Calculated properties

Task: estimate the DFT-r2SCAN result for YPd3S4 in Pm-3n, no. 223.
Answer: spectral reflectance R(λ) at 450 nm 38 %, spectral reflectance R(λ) at 550 nm 38 %, spectral reflectance R(λ) at 633 nm 43 % and spectral reflectance R(λ) at 650 nm 42 %

Q: What does DFT-r2SCAN give for SrNiIn4 in Cmcm, no. 63?
A: The spectral reflectance R(λ) at 450 nm is 61 %, the spectral reflectance R(λ) at 550 nm is 64 %, the spectral reflectance R(λ) at 633 nm is 67 % and the spectral reflectance R(λ) at 650 nm is 68 %.

Q: What does DFT-r2SCAN give for Ba3Bi2ScO9 in P-3m1, no. 164?
A: The spectral reflectance R(λ) at 450 nm is 16 %, the spectral reflectance R(λ) at 550 nm is 18 %, the spectral reflectance R(λ) at 633 nm is 14 % and the spectral reflectance R(λ) at 650 nm is 14 %.

Q: What does r²SCAN+rVV10 give for Ag5Br4Cl2 in C2/m, no. 12?
A: The spectral reflectance R(λ) at 450 nm is 12 %, the spectral reflectance R(λ) at 550 nm is 10 %, the spectral reflectance R(λ) at 633 nm is 9 % and the spectral reflectance R(λ) at 650 nm is 8 %.

Q: What does DFT-r2SCAN give for Ba5Sn3 in I4/mcm, no. 140?
A: The spectral reflectance R(λ) at 450 nm is 38 %, the spectral reflectance R(λ) at 550 nm is 45 %, the spectral reflectance R(λ) at 633 nm is 46 % and the spectral reflectance R(λ) at 650 nm is 46 %.

Task: estimate the DFT-r2SCAN result for YScPdZn in F-43m, no. 216.
Answer: spectral reflectance R(λ) at 450 nm 24 %, spectral reflectance R(λ) at 550 nm 42 %, spectral reflectance R(λ) at 633 nm 55 % and spectral reflectance R(λ) at 650 nm 56 %

Q: What does DFT-r2SCAN give for HfMnCu4 in F-43m, no. 216?
A: The spectral reflectance R(λ) at 450 nm is 50 %, the spectral reflectance R(λ) at 550 nm is 58 %, the spectral reflectance R(λ) at 633 nm is 61 % and the spectral reflectance R(λ) at 650 nm is 61 %.

Task: estimate the DFT-r2SCAN result for Mg3NiAl3Si2 in P-62m.
Answer: spectral reflectance R(λ) at 450 nm 59 %, spectral reflectance R(λ) at 550 nm 59 %, spectral reflectance R(λ) at 633 nm 66 % and spectral reflectance R(λ) at 650 nm 66 %

Q: What does DFT-r2SCAN give for BaCu2Ga5 in Immm, no. 71?
A: The spectral reflectance R(λ) at 450 nm is 67 %, the spectral reflectance R(λ) at 550 nm is 66 %, the spectral reflectance R(λ) at 633 nm is 66 % and the spectral reflectance R(λ) at 650 nm is 66 %.

Q: What does DFT-r2SCAN give for Sc2MgCBi in P4/mmm, no. 123?
A: The spectral reflectance R(λ) at 450 nm is 45 %, the spectral reflectance R(λ) at 550 nm is 42 %, the spectral reflectance R(λ) at 633 nm is 40 % and the spectral reflectance R(λ) at 650 nm is 40 %.

Task: estimate the DFT-r2SCAN result for Ca3Pt7Cu2 in R-3m.
Answer: spectral reflectance R(λ) at 450 nm 55 %, spectral reflectance R(λ) at 550 nm 61 %, spectral reflectance R(λ) at 633 nm 63 % and spectral reflectance R(λ) at 650 nm 63 %

Q: What does DFT-r2SCAN give for BaRh4B in P6/mmm, no. 191?
A: The spectral reflectance R(λ) at 450 nm is 57 %, the spectral reflectance R(λ) at 550 nm is 59 %, the spectral reflectance R(λ) at 633 nm is 62 % and the spectral reflectance R(λ) at 650 nm is 62 %.

Q: What does DFT-r2SCAN give for HfRh2Pd in P4/mmm, no. 123?
A: The spectral reflectance R(λ) at 450 nm is 57 %, the spectral reflectance R(λ) at 550 nm is 45 %, the spectral reflectance R(λ) at 633 nm is 44 % and the spectral reflectance R(λ) at 650 nm is 46 %.

Task: estimate the DFT-r2SCAN result for CaFeRuGe2 in I-4m2, no. 119.
Answer: spectral reflectance R(λ) at 450 nm 44 %, spectral reflectance R(λ) at 550 nm 46 %, spectral reflectance R(λ) at 633 nm 48 % and spectral reflectance R(λ) at 650 nm 48 %

Q: What does DFT-r2SCAN give for Ba2ScGeO6 in Fm-3m?
A: The spectral reflectance R(λ) at 450 nm is 9 %, the spectral reflectance R(λ) at 550 nm is 6 %, the spectral reflectance R(λ) at 633 nm is 5 % and the spectral reflectance R(λ) at 650 nm is 5 %.

Q: What does DFT-r2SCAN give for ScPdPtSn in F-43m, no. 216?
A: The spectral reflectance R(λ) at 450 nm is 33 %, the spectral reflectance R(λ) at 550 nm is 44 %, the spectral reflectance R(λ) at 633 nm is 60 % and the spectral reflectance R(λ) at 650 nm is 62 %.

Q: What does DFT-r2SCAN give for ZrZnSb2 in Amm2, no. 38?
A: The spectral reflectance R(λ) at 450 nm is 48 %, the spectral reflectance R(λ) at 550 nm is 54 %, the spectral reflectance R(λ) at 633 nm is 51 % and the spectral reflectance R(λ) at 650 nm is 50 %.

Task: estimate the DFT-r2SCAN result for PdPtZn in Cm.
Answer: spectral reflectance R(λ) at 450 nm 57 %, spectral reflectance R(λ) at 550 nm 62 %, spectral reflectance R(λ) at 633 nm 63 % and spectral reflectance R(λ) at 650 nm 64 %

Q: What does DFT-r2SCAN give for LaTiN2 in P4/nmm?
A: The spectral reflectance R(λ) at 450 nm is 22 %, the spectral reflectance R(λ) at 550 nm is 14 %, the spectral reflectance R(λ) at 633 nm is 45 % and the spectral reflectance R(λ) at 650 nm is 49 %.

Q: What does DFT-r2SCAN give for Y2Ni4GaSn3 in P-4m2, no. 115?
A: The spectral reflectance R(λ) at 450 nm is 40 %, the spectral reflectance R(λ) at 550 nm is 44 %, the spectral reflectance R(λ) at 633 nm is 51 % and the spectral reflectance R(λ) at 650 nm is 52 %.

Q: What does DFT-r2SCAN give for Ta2Ni3Al in P6_3/mmc, no. 194?
A: The spectral reflectance R(λ) at 450 nm is 59 %, the spectral reflectance R(λ) at 550 nm is 59 %, the spectral reflectance R(λ) at 633 nm is 56 % and the spectral reflectance R(λ) at 650 nm is 56 %.

Q: What does DFT-r2SCAN give for U2PtAl3 in P6_3/mmc, no. 194?
A: The spectral reflectance R(λ) at 450 nm is 53 %, the spectral reflectance R(λ) at 550 nm is 55 %, the spectral reflectance R(λ) at 633 nm is 59 % and the spectral reflectance R(λ) at 650 nm is 59 %.

Task: estimate the DFT-r2SCAN result for MgIr2Si2 in I4/mmm.
Answer: spectral reflectance R(λ) at 450 nm 47 %, spectral reflectance R(λ) at 550 nm 50 %, spectral reflectance R(λ) at 633 nm 47 % and spectral reflectance R(λ) at 650 nm 47 %

Task: estimate the DFT-r2SCAN result for Pd5Pt in Cmmm, no. 65.
Answer: spectral reflectance R(λ) at 450 nm 69 %, spectral reflectance R(λ) at 550 nm 72 %, spectral reflectance R(λ) at 633 nm 75 % and spectral reflectance R(λ) at 650 nm 76 %